Calculated properties

With r²SCAN, we obtain for Ni6ZnSn (Fm-3m) a largest atomic moment of 0.37 μB, a magnetisation of 0.23 T and a size of the spin polarisation at Fermi level of 62 %.